Relaxed structures from a DFT study of these cases:
- the reaction Mn(NH2)* + Cl* + NH3(g) → Mn(NH2)2* + HCl(g) at a top Mn atom (originally bonded to 5 Cl) on MnCl2(10-14)
- the reaction Mn(NH2)2* → Mn vacancy + Mn(NH2)2(g) at a top Mn atom (originally bonded to 5 Cl) on MnCl2(10-14)
- the reaction Mn* + 2 Cl* → Mn vacancy + MnCl2(g) at a top Mn atom (originally bonded to 5 Cl) on MnCl2(10-14)
- the reaction Mn* + 2 Cl* + 2 NH3(g) → Mn vacancy + Mn(NH2)2(g) + 2 HCl(g) at a top Mn atom (originally bonded to 5 Cl) on MnCl2(10-14)
- the etch reaction MnCl2(s) + 2 NH3(g) → Mn(NH2)2(g) + 2 HCl(g) of bulk MnCl2 (R-3m)
- a top Mn atom (originally bonded to 5 Cl) carrying 1 NH2 (the surface has 1 Cl fewer) on MnCl2(10-14)
- a top Mn atom (originally bonded to 5 Cl) carrying 2 NH2 (the surface has 2 Cl fewer) on MnCl2(10-14)

They can include metastable forms and reference structures, such as a clean host or a free molecule. Learned potentials proposed many of the starting structures, and made any amorphous part.

A slab (Cl46H4Mn24N2, net moment 120 μB), relaxed in r2SCAN+rVV10 with the first 18 atoms held:
76
Lattice="13.1473 0 0 5.2802 12.0403 0 0 0 27.5" pbc="T T F"
Cl 13.055 0.14 6
Cl 2.979 2.147 6
Cl 6.051 4.154 6
Cl 9.121 6.161 6
Cl 12.193 8.168 6
Cl 15.264 10.174 6
Cl 8.175 0.903 6.336
Cl 11.246 2.909 6.336
Cl 14.317 4.916 6.336
Cl 4.241 6.923 6.336
Cl 7.312 8.93 6.336
Cl 10.383 10.937 6.336
Mn 10.707 0.38 6.488
Mn 13.779 2.386 6.488
Mn 3.703 4.393 6.488
Mn 6.774 6.4 6.488
Mn 9.845 8.407 6.488
Mn 12.916 10.414 6.488
Mn 8.018 1.133 8.831
Mn 11.094 3.14 8.822
Mn 14.169 5.154 8.829
Mn 4.091 7.16 8.841
Mn 7.16 9.164 8.84
Mn 10.227 11.168 8.843
Cl 10.521 0.665 8.925
Cl 5.553 1.573 8.905
Cl 13.592 2.672 8.924
Cl 8.618 3.585 8.888
Cl 3.52 4.67 8.924
Cl 11.681 5.587 8.886
Cl 6.596 6.672 8.924
Cl 14.755 7.588 8.904
Cl 9.669 8.68 8.925
Cl 4.692 9.588 8.905
Cl 12.736 10.693 8.926
Cl 7.763 11.596 8.904
Cl 13.063 0.123 11.325
Cl 2.978 2.13 11.339
Cl 15.286 10.175 11.343
Cl 7.973 1.239 11.406
Cl 11.031 3.241 11.402
Mn 8.529 3.696 11.433
Cl 6.043 4.155 11.383
Cl 14.089 5.239 11.4
Mn 11.617 5.721 11.428
Cl 9.117 6.169 11.389
Cl 4.032 7.232 11.405
Cl 12.196 8.18 11.379
Cl 7.117 9.235 11.41
Cl 10.179 11.254 11.411
Mn 5.469 1.657 11.482
Mn 14.716 7.703 11.483
Mn 4.645 9.681 11.506
Mn 7.691 11.681 11.502
H 13.302 3.169 13.346
H 10.219 1.195 13.519
Mn 12.776 0.625 13.731
Mn 2.618 2.427 13.759
Mn 5.825 4.38 13.824
Mn 8.988 6.388 13.838
Mn 12.097 8.48 13.822
Mn 15.198 10.635 13.762
Cl 8.451 3.841 13.936
Cl 11.511 5.843 13.933
Cl 14.541 7.915 13.949
Cl 5.317 1.906 13.952
N 13.689 2.505 14.017
Cl 4.48 9.903 13.958
Cl 7.52 11.929 13.964
N 10.705 0.51 14.099
Cl 3.475 4.641 14.313
Cl 12.826 10.735 14.308
Cl 6.643 6.582 14.371
Cl 9.754 8.619 14.364
H 13.445 2.919 14.916
H 10.48 0.812 15.046

A slab (Cl46H4Mn24N2, net moment 120 μB), relaxed in r2SCAN+rVV10 with the first 18 atoms held:
76
Lattice="13.1473 0 0 5.2802 12.0403 0 0 0 27.5" pbc="T T F"
Cl 13.055 0.14 6
Cl 2.979 2.147 6
Cl 6.051 4.154 6
Cl 9.121 6.161 6
Cl 12.193 8.168 6
Cl 15.264 10.174 6
Cl 8.175 0.903 6.336
Cl 11.246 2.909 6.336
Cl 14.317 4.916 6.336
Cl 4.241 6.923 6.336
Cl 7.312 8.93 6.336
Cl 10.383 10.937 6.336
Mn 10.707 0.38 6.488
Mn 13.779 2.386 6.488
Mn 3.703 4.393 6.488
Mn 6.774 6.4 6.488
Mn 9.845 8.407 6.488
Mn 12.916 10.414 6.488
Mn 8.002 1.136 8.841
Mn 11.095 3.126 8.826
Mn 14.185 5.134 8.785
Mn 4.104 7.159 8.83
Mn 7.164 9.186 8.844
Cl 10.52 0.662 8.92
Cl 13.606 2.672 8.93
Cl 8.635 3.587 8.902
Cl 3.516 4.659 8.928
Cl 11.716 5.588 8.898
Cl 6.596 6.672 8.917
Cl 14.741 7.564 8.911
Cl 9.672 8.683 8.926
Cl 4.675 9.587 8.878
Cl 12.726 10.692 8.925
Mn 10.21 11.185 8.869
Cl 5.548 1.573 8.966
Cl 7.765 11.595 8.978
Cl 13.014 0.109 11.302
Cl 8.011 1.219 11.405
Cl 2.997 2.116 11.422
Cl 11.071 3.262 11.4
Cl 6.081 4.153 11.389
Cl 14.117 5.205 11.443
Mn 11.548 5.728 11.419
Cl 9.099 6.174 11.38
Cl 4.012 7.224 11.367
Cl 12.215 8.156 11.36
Cl 7.088 9.175 11.401
Cl 15.257 10.198 11.379
Mn 8.559 3.65 11.463
Mn 14.736 7.767 11.456
Mn 4.637 9.705 11.464
Cl 10.184 11.259 11.464
Mn 5.518 1.642 11.603
Mn 7.67 11.636 11.689
Mn 1.979 3.523 13.087
N 7.208 11.76 13.732
Mn 13.152 0.542 13.757
H 12.69 3.107 13.774
Mn 5.918 4.349 13.837
Mn 8.976 6.391 13.835
Mn 12.085 8.472 13.805
Mn 15.232 10.463 13.84
Cl 8.545 3.89 13.944
Cl 11.532 5.88 13.925
Cl 14.534 7.846 13.933
Cl 4.445 9.701 13.916
Cl 5.525 1.959 14.019
N 13.556 2.629 14.027
H 7.255 10.828 14.14
H 2.632 0.257 14.235
Cl 3.536 4.861 14.217
Cl 9.733 8.642 14.329
Cl 12.872 10.682 14.339
Cl 10.78 0.617 14.366
Cl 6.655 6.578 14.421
H 13.635 2.796 15.03
